elemental silicon-I, complex formed by an iron interstitial defect and substitutional germanium, charge +1, spin 3/2, about Cs symmetry, nucleus: Si with 4 Si at 2.33 to 2.39 Å and 1 Fe at 2.47 Å, 2.47 Å from the atom with the most spin / r2SCAN on HSE06 geometries (remark: the isotropic part lacks core polarization) / Si-29 contact hyperfine constant 1.91 MHz / b(²⁹Si) (A∥ = a + 2b) 1.23 MHz
beta-Si3N4 (space group P63/m), interstitial Fe, charge +1, spin 3/2, about S6 symmetry, nucleus: Si with 4 N at 1.72 to 1.76 Å, 3.47 Å from the atom with the most spin, mean of 6 alike / PBEsol on HSE06 geometries (remark: the isotropic part lacks core polarization) / Si-29 contact hyperfine constant 1.25 MHz / b(²⁹Si) (A∥ = a + 2b) -0.35 MHz
α-quartz SiO2 (space group P3221), F on O's site next to P on Si's site, charge -1, spin 1/2, about C1 symmetry, nucleus: Si with 3 O at 1.67 to 1.71 Å, 1 F at 1.69 Å and 1 P at 2.47 Å, 2.47 Å from the atom with the most spin / DD-PBE0 on HSE06 geometries (remark: this charge is never the stable one; the isotropic part lacks core polarization) / Si-29 contact hyperfine constant -532 MHz / b(²⁹Si) (A∥ = a + 2b) -26.7 MHz
4H-carborundum (space group P6_3mc), complex formed by a silicon vacancy and fluorine substituting for carbon, 4H polytype, charge +2, spin 3/2, on the hexagonal site of Si and the quasi-cubic site of C, about Cs symmetry, nucleus: Si with 4 C at 1.84 to 1.89 Å, 1.84 Å from the atom with the most spin / HSE06 (remark: a state with opposed spins is lower; not HSE06's ground state; the isotropic part lacks core polarization) / Si-29 contact hyperfine constant 11.8 MHz / b(²⁹Si) (A∥ = a + 2b) 0.28 MHz
sinoite (disilicon dinitride oxide), oxygen-on-nitrogen antisite, charge -2, spin 1/2, about C1 symmetry, nucleus: Si with 1 O at 1.64 Å and 3 N at 1.71 to 1.73 Å, 3.17 Å from the atom with the most spin / HSE06 (remark: this charge is never the stable one; the isotropic part lacks core polarization) / Si-29 contact hyperfine constant -47.3 MHz / b(²⁹Si) (A∥ = a + 2b) -2.56 MHz
zinc-blende SiGe (space group F-43m), interstitial Fe, an ordered alloy, charge +1, spin 3/2, about C3v symmetry, nucleus: Si with 4 Ge at 2.40 Å, 4.65 Å from the atom with the most spin, mean of 3 alike / HSE06 (remark: the isotropic part lacks core polarization) / Si-29 contact hyperfine constant -3.14 MHz / b(²⁹Si) (A∥ = a + 2b) -0.39 MHz
bixbyite diindium trioxide, complex formed by silicon substituting for indium and nitrogen substituting for oxygen, charge +3, spin 1/2, on the In site with 6 O at a mean 2.19 Å, about C1 symmetry, nucleus: Si with 4 O at 1.73 to 1.82 Å and 1 N at 1.79 Å, part of the defect, 1.79 Å from the atom with the most spin / r2SCAN on HSE06 geometries (remark: the isotropic part lacks core polarization) / Si-29 contact hyperfine constant 32.8 MHz / b(²⁹Si) (A∥ = a + 2b) -0.22 MHz